Simulation summary

NaC2O2 (P21/c), at 300 K by DFT-r2SCAN => Cv-weighted anharmonic phonon linewidth as % of frequency 4.4
α-Na3PO4 (P-421c), at 300 K by DFT-r2SCAN => Cv-weighted anharmonic phonon linewidth as % of frequency 5.3
alpha-HIO₃, temperature: 300 K by r²SCAN+rVV10 => Cv-weighted anharmonic phonon linewidth as % of frequency 2.6
UCs₂O₂Br₄ (P2₁/c), temperature: 300 K by r²SCAN+rVV10 => Cv-weighted anharmonic phonon linewidth as % of frequency 4.8
aragonite-type EuCO₃, temperature: 300 K by DFT-r2SCAN => Cv-weighted anharmonic phonon linewidth as % of frequency 2.8
Rb₃VO₈C (Cm), temperature: 300 K by DFT-r2SCAN => Cv-weighted anharmonic phonon linewidth as % of frequency 4.8
K₃MoO₇P (C2/m), temperature: 300 K by DFT-r2SCAN => Cv-weighted anharmonic phonon linewidth as % of frequency 5.1
low-temperature libethenite (Cu₂PO₅H), temperature: 300 K by DFT-r2SCAN => Cv-weighted anharmonic phonon linewidth as % of frequency 4.6
UO2(OH)2 (Cmce), at 300 K by r²SCAN+rVV10 => Cv-weighted anharmonic phonon linewidth as % of frequency 2.4
RbZnH₂Se₂O₆Br (P2/c), temperature: 300 K by DFT-r2SCAN => Cv-weighted anharmonic phonon linewidth as % of frequency 3.6
Li₂VO₆P (Pna2₁), temperature: 300 K by DFT-r2SCAN => Cv-weighted anharmonic phonon linewidth as % of frequency 3.3
Na5Ho4Si4O16F (I-4), at 300 K by DFT-r2SCAN => Cv-weighted anharmonic phonon linewidth as % of frequency 3.0
Ni2O(SO4) (C2/m), at 300 K by r²SCAN+U => Cv-weighted anharmonic phonon linewidth as % of frequency 4.9
ternesite (Ca₅Si₂O₁₂S), temperature: 300 K by DFT-r2SCAN => Cv-weighted anharmonic phonon linewidth as % of frequency 3.1
AgBaB₉O₁₅ (R3c), temperature: 300 K by DFT-r2SCAN => Cv-weighted anharmonic phonon linewidth as % of frequency 3.0
botallackite (Cu₂O₃H₃Cl), temperature: 300 K by r²SCAN+rVV10 => Cv-weighted anharmonic phonon linewidth as % of frequency 2.1
Ca(HSeO3)2·H2O (P-1), at 300 K by DFT-r2SCAN => Cv-weighted anharmonic phonon linewidth as % of frequency 4.3
Mg2RuH4 (Cmcm), at 300 K by DFT-r2SCAN => Cv-weighted anharmonic phonon linewidth as % of frequency 3.5
OsCa₂H₆ (Fm3̄m), temperature: 300 K by DFT-r2SCAN => Cv-weighted anharmonic phonon linewidth as % of frequency 0.99
Rb₆Si₂O₇ (P2₁/c), temperature: 300 K by DFT-r2SCAN => Cv-weighted anharmonic phonon linewidth as % of frequency 4.9
CaZnSiO4·H2O (Cc), at 600 K by DFT-r2SCAN => Cv-weighted anharmonic phonon linewidth as % of frequency 6.1
SmO₂H₂Cl (Pnma), temperature: 300 K by DFT-r2SCAN => Cv-weighted anharmonic phonon linewidth as % of frequency 1.8
itsiite (CaBa₂Si₄B₂O₁₄), temperature: 300 K by DFT-r2SCAN => Cv-weighted anharmonic phonon linewidth as % of frequency 1.8
GdSO₅H (P2₁/c), temperature: 300 K by DFT-r2SCAN => Cv-weighted anharmonic phonon linewidth as % of frequency 2.2
YbO₂H₂Cl (Pnma), temperature: 300 K by r²SCAN+rVV10 => Cv-weighted anharmonic phonon linewidth as % of frequency 1.8
WCaBa₂N₄ (Fddd), temperature: 300 K by DFT-r2SCAN => Cv-weighted anharmonic phonon linewidth as % of frequency 5.3
bradleyite (Na₃MgCO₇P), temperature: 300 K by DFT-r2SCAN => Cv-weighted anharmonic phonon linewidth as % of frequency 3.7
TlNdMo2O8 (P4/nnc), at 300 K by DFT-r2SCAN => Cv-weighted anharmonic phonon linewidth as % of frequency 3.5
Na₄Li₅B₃O₉ (C2/c), temperature: 300 K by DFT-r2SCAN => Cv-weighted anharmonic phonon linewidth as % of frequency 4.2
MnFe₂Sb₂P₆O₂₄ (R3̄), temperature: 300 K by r²SCAN+U => Cv-weighted anharmonic phonon linewidth as % of frequency 4.1
Pd₃TlO₄ (Fm3̄m), temperature: 300 K by DFT-r2SCAN => Cv-weighted anharmonic phonon linewidth as % of frequency 1.7
ScKH₂As₂O₈ (C2/c), temperature: 300 K by DFT-r2SCAN => Cv-weighted anharmonic phonon linewidth as % of frequency 4.0